| Compound | Case | Theory | Remark | O 1s binding energy shift without final-state effects, relative to the O average in the defect-free film [eV] | Initial-state chemical shift of the O 1s XPS binding energy from the same atom's defect-free value [eV] |
|---|---|---|---|---|---|
| In-Ga-Zn oxide (amorphous, 4:1:1 metal atomic ratio) | O atom (neighbours In at 2.17 Å (which has 6 O), In at 2.20 Å (6 O), In at 2.22 Å (5 O), In at 2.35 Å (6 O); 3.88 Å from the defect) at an O vacancy holding one H (charge +1; as H on metal; the missing O was bonded to 4 In; nearest metals In at 2.0 Å, In at 2.1 Å, In at 2.2 Å, In at 2.8 Å and In at 3.7 Å) | r²SCAN | not checked against measurements; a learned potential made the glass; without the cell's charged background, about 0.2 eV higher per unit of positive charge; with the core hole its sign may differ | 0.28 | 0.71 |
| In-Ga-Zn oxide (amorphous, 1:1:4 metal atomic ratio) | O atom (bonded to 1 Ga and 2 Zn; 3.34 Å from the defect) at interstitial H (charge -1; as a hydroxyl; nearest metals Zn at 2.4 Å, Zn at 2.4 Å, Ga at 3.1 Å, In at 3.4 Å and Ga at 3.4 Å) | r²SCAN | not checked against measurements; a learned potential made the glass; metals trap two of the electrons, and in HSE06 such forms are almost never as stable as charge +1; without the cell's charged background, about 0.2 eV higher per unit of positive charge; with the core hole its sign may differ | -0.14 | 0.13 |
| In-Ga-Zn oxide (amorphous, 3:1:1 metal atomic ratio) | O atom (bonded to 4 In; 2.63 Å from the defect) at interstitial H (charge +1; as a hydroxyl; nearest metals Ga at 2.5 Å, Zn at 2.6 Å, In at 2.7 Å, In at 2.9 Å and In at 3.1 Å) | r²SCAN | not checked against measurements; a learned potential made the glass; without the cell's charged background, about 0.2 eV higher per unit of positive charge; with the core hole its sign may differ | 0.30 | 0.15 |
| low-density a-InGaZnO4 (ρ = 4.75 g/cm³) | O atom (bonded to 2 In and 2 Ga; 3.35 Å from the defect) at an O vacancy (charge 0; the missing O was bonded to 1 In, 1 Ga and 1 Zn; nearest metals In at 1.7 Å, Ga at 1.7 Å, Zn at 2.4 Å, Ga at 3.0 Å and Zn at 3.7 Å) | r²SCAN | not checked against measurements; a learned potential made the glass; with the core hole its sign may differ | 0.15 | -0.20 |
| In-Ga-Zn oxide (amorphous, 1:1:2 metal atomic ratio) | O atom (bonded to 2 Ga and 1 Zn; 3.52 Å from the defect) at interstitial H (charge +1; as a hydroxyl; nearest metals Zn at 2.2 Å, Zn at 2.5 Å, Zn at 2.5 Å, In at 2.7 Å and Zn at 3.1 Å) | r²SCAN | not checked against measurements; a learned potential made the glass; without the cell's charged background, about 0.2 eV higher per unit of positive charge; with the core hole its sign may differ | -0.26 | -0.02 |
| amorphous In2O3 | O atom (bonded to 3 In; 3.06 Å from the defect) at an O vacancy (charge 0; the missing O was bonded to 3 In; nearest metals In at 1.5 Å, In at 2.0 Å, In at 2.3 Å, In at 3.4 Å and In at 3.6 Å) | r²SCAN | not checked against measurements; a learned potential made the glass; it may ionize in a larger cell; with the core hole its sign may differ | -0.01 | -0.05 |
| In-Ga-Zn oxide (amorphous, 5:1:3 metal atomic ratio) | O atom (bonded to 2 In, 1 Ga and 1 Zn; 3.46 Å from the defect) at interstitial H (charge -1; as a hydroxyl; nearest metals Zn at 2.4 Å, Zn at 2.5 Å, In at 2.5 Å, In at 2.9 Å and In at 3.3 Å) | r²SCAN | not checked against measurements; a learned potential made the glass; it may ionize in a larger cell; metals trap two of the electrons, and in HSE06 such forms are almost never as stable as charge +1; includes a lasting rearrangement of the glass; without the cell's charged background, about 0.2 eV higher per unit of positive charge; with the core hole its sign may differ | 0.35 | 0.16 |
| In-Ga-Zn oxide (amorphous, 1:2:1 metal atomic ratio) | O atom (bonded to 3 In; 3.46 Å from the defect) at an O vacancy (charge 0; the missing O was bonded to 1 In, 2 Ga and 1 Zn; nearest metals Ga at 1.6 Å, In at 1.7 Å, Ga at 2.1 Å, Zn at 2.5 Å and Zn at 3.6 Å) | r²SCAN | not checked against measurements; a learned potential made the glass; with the core hole its sign may differ | -0.54 | -0.41 |